Simulation summary

We ran PET-MAD-S 1.6 (machine-learned potential) on alpha′-Ag$_{3}$In (space group #221) ([110], [001] shear strain component = +5.4%) (remark: without LO-TO splitting) and found that its highest-frequency Γ mode without LO–TO splitting is 153 cm^-1.
When Sc$_{2}$SbTe (space group #160) is calculated with PET-MAD-S 1.6 (machine-learned potential) (remark: without LO-TO splitting), the highest-frequency Γ mode without LO–TO splitting is 215 cm^-1.
We ran DFT (PBEsol) on Be$_{2}$HgZnTe$_{4}$ (space group #8) (remark: without LO-TO splitting) and found that its highest-frequency Γ mode without LO–TO splitting is 460 cm^-1.
When Pt$_{5}$S$_{3}$Se$_{5}$Te$_{2}$ (space group #156) (under biaxial strain of -2% in the (0001) plane) is calculated with rVV10 (remark: without LO-TO splitting), the highest-frequency Γ mode without LO–TO splitting is 292 cm^-1.
We ran MACE-MPA-0 (machine-learned potential) on V3Al (space group Pm-3n) (+1.5% uniaxial strain along [110]) (remark: doubtful: the cells may differ in a second way, such as a distortion that only some of them made, so their differences needn't come from the stated change; without LO-TO splitting) and found that its highest-frequency Γ mode without LO–TO splitting is 301 cm^-1.
We ran MACE-MPA-0+D3(BJ) (machine-learned potential) on AgIrS$_{2}$ (space group #166) (remark: without LO-TO splitting) and found that its highest-frequency Γ mode without LO–TO splitting is 289 cm^-1.
We ran rVV10 on BaBi$_{2}$O$_{4}$ (space group #12) (under 1.5 GPa) (remark: without LO-TO splitting) and found that its highest-frequency Γ mode without LO–TO splitting is 615 cm^-1.
When Ta4WMo (space group P4/mmm) is calculated with PET-MAD-S 1.6 (machine-learned potential) (remark: without LO-TO splitting), the highest-frequency Γ mode without LO–TO splitting is 195 cm^-1.
We ran SevenNet-0 (machine-learned potential) on LuNi$_{4}$In (space group #216) (remark: without LO-TO splitting) and found that its highest-frequency Γ mode without LO–TO splitting is 275 cm^-1.
We ran r2SCAN meta-GGA on ZnSiN2 (space group I-42d) (at 15 GPa) (remark: without LO-TO splitting) and found that its highest-frequency Γ mode without LO–TO splitting is 963 cm^-1.
We ran r2SCAN meta-GGA on LaBiAl2O6 (space group R3) (+3% biaxial strain in the (0001) plane, other dimensions held) (remark: without LO-TO splitting) and found that its highest-frequency Γ mode without LO–TO splitting is 691 cm^-1.
When Mg$_{4}$IrCu (space group #97) (under 2.5 GPa) is calculated with PET-OMAD-S (machine-learned potential) (remark: without LO-TO splitting), the highest-frequency Γ mode without LO–TO splitting is 310 cm^-1.
We ran HSE06 hybrid DFT on TiGeO4 (space group I-4m2) (-3.6% biaxial strain in the (110) plane, other dimensions held) (remark: without LO-TO splitting) and found that its highest-frequency Γ mode without LO–TO splitting is 856 cm^-1.
We ran r2SCAN meta-GGA on Li$_{4}$AgCl$_{5}$ (space group #160) (ε_[1$\bar{1}$00] = -2%, uniaxial) (remark: without LO-TO splitting) and found that its highest-frequency Γ mode without LO–TO splitting is 430 cm^-1.
We ran DFT-LDA on Al$_{2}$B (space group #164) (remark: without LO-TO splitting) and found that its highest-frequency Γ mode without LO–TO splitting is 613 cm^-1.
We ran r2SCAN meta-GGA on B$_{7}$P$_{2}$As$_{3}$Sb$_{2}$ (space group #160) (under biaxial strain of +3.6% in the (11$\bar{2}$0) plane) (remark: without LO-TO splitting) and found that its highest-frequency Γ mode without LO–TO splitting is 707 cm^-1.
We ran r2SCAN meta-GGA on TlLiZn$_{3}$O$_{4}$ (space group #8) (constrained to the TlLiCd$_{3}$O$_{4}$ lattice) (remark: without LO-TO splitting) and found that its highest-frequency Γ mode without LO–TO splitting is 490 cm^-1.
We ran PBEsol+D3(BJ) on AgLiHgSiTe$_{4}$ (space group #82) (remark: without LO-TO splitting) and found that its highest-frequency Γ mode without LO–TO splitting is 383 cm^-1.
When NaMgSbO$_{4}$ (space group #82) (under 20 GPa) is calculated with DFT (PBEsol) (remark: without LO-TO splitting), the highest-frequency Γ mode without LO–TO splitting is 742 cm^-1.
When Nb$_{2}$Ni$_{4}$Al$_{3}$Ge$_{3}$ (space group #139) (under 10 GPa) is calculated with r2SCAN meta-GGA (remark: without LO-TO splitting), the highest-frequency Γ mode without LO–TO splitting is 365 cm^-1.
We ran DFT (PBEsol) on Ag₂ZnTiTe₄ (space group I4̄) (remark: without LO-TO splitting) and found that its highest-frequency Γ mode without LO–TO splitting is 273 cm^-1.
When CuBiTiS$_{4}$ (space group #74) is calculated with PET-OMat-S (machine-learned potential) (remark: without LO-TO splitting), the highest-frequency Γ mode without LO–TO splitting is 321 cm^-1.
When Al$_{4}$NPAs$_{2}$ (space group #111) (under biaxial strain of +1% in the (001) plane) is calculated with GFN1-xTB (tight binding) (remark: without LO-TO splitting), the highest-frequency Γ mode without LO–TO splitting is 396 cm^-1.
When Cu$_{3}$In (space group #139) is calculated with PET-MAD-S 1.6 (machine-learned potential) (remark: without LO-TO splitting), the highest-frequency Γ mode without LO–TO splitting is 210 cm^-1.